Computed values

BaIr2GeAs (I4mm)
functional: r²SCAN
minimum iridium–arsenic bond distance d_min: 2.44 Å
minimum iridium–germanium bond distance d_min: 2.46 Å
minimum barium–arsenic bond distance d_min: 3.46 Å

tetragonal Fr4Ca3H10 (#139)
functional: r²SCAN
minimum calcium–hydrogen bond distance d_min: 2.28 Å
minimum francium–hydrogen bond distance d_min: 3.26 Å

tetragonal ordered Sr3In0.5Ga0.5 (#139)
functional: r²SCAN
minimum strontium–gallium bond distance d_min: 3.45 Å
minimum strontium–indium bond distance d_min: 3.45 Å
nearest-neighbour spacing d(Sr–Sr): 3.79 Å

hexagonal LaNi2Rh3 (#191)
functional: r²SCAN
minimum nickel–rhodium bond distance d_min: 2.51 Å
minimum lanthanum–nickel bond distance d_min: 3.03 Å

Ba2CePaSb4 (P2/m)
functional: r2SCAN+rVV10
minimum protactinium–antimony bond distance d_min: 3.06 Å
minimum cerium–antimony bond distance d_min: 3.22 Å
minimum barium–antimony bond distance d_min: 3.45 Å

monoclinic Au5Ge2Te7 (#5)
functional: r2SCAN+rVV10
minimum germanium–tellurium bond distance d_min: 2.63 Å
minimum gold–tellurium bond distance d_min: 2.67 Å

triclinic C12H38CuO14S8 (#2)
functional: r2SCAN+rVV10
minimum hydrogen–oxygen bond distance d_min: 1.01 Å
minimum hydrogen–carbon bond distance d_min: 1.09 Å
minimum oxygen–sulfur bond distance d_min: 1.44 Å
minimum copper–oxygen bond distance d_min: 1.96 Å

monoclinic LaAu3Ga2 (#12)
functional: r²SCAN
nearest-neighbour spacing d(Ga–Ga): 2.49 Å
minimum gold–gallium bond distance d_min: 2.55 Å
minimum lanthanum–gold bond distance d_min: 3.27 Å

tetragonal Pd2Cu9Au (#123)
functional: r²SCAN
nearest-neighbour spacing d(Cu–Cu): 2.59 Å
minimum palladium–copper bond distance d_min: 2.59 Å
minimum copper–gold bond distance d_min: 2.61 Å

Ba2NiRuO6 (Fm-3m)
functional: r2SCAN+U
minimum ruthenium–oxygen bond distance d_min: 1.93 Å
minimum nickel–oxygen bond distance d_min: 2.08 Å
minimum barium–oxygen bond distance d_min: 2.84 Å

tetragonal Nb2NiOsSn2 (#122)
functional: r²SCAN
minimum nickel–tin bond distance d_min: 2.59 Å
minimum niobium–osmium bond distance d_min: 2.63 Å

hexagonal Fe6GaGe (#187)
functional: r²SCAN
nearest-neighbour spacing d(Fe–Fe): 2.48 Å
minimum iron–gallium bond distance d_min: 2.58 Å
minimum iron–germanium bond distance d_min: 2.58 Å

Ba2Sr5 (C2/c)
functional: r²SCAN
nearest-neighbour spacing d(Sr–Sr): 4.27 Å
minimum barium–strontium bond distance d_min: 4.35 Å

KPbMoF6 (P-31c)
functional: r2SCAN+U
minimum molybdenum–fluorine bond distance d_min: 2.07 Å
minimum lead–fluorine bond distance d_min: 2.47 Å
minimum potassium–fluorine bond distance d_min: 2.64 Å

monoclinic Ba4AuBi2As2 (#12)
functional: r2SCAN+rVV10
minimum gold–arsenic bond distance d_min: 2.50 Å
nearest-neighbour spacing d(Bi–Bi): 3.02 Å
minimum barium–gold bond distance d_min: 3.24 Å

tetragonal Sr2PdAu3Sn4 (#115)
functional: r²SCAN
minimum gold–tin bond distance d_min: 2.69 Å
minimum palladium–tin bond distance d_min: 2.71 Å
minimum strontium–palladium bond distance d_min: 3.57 Å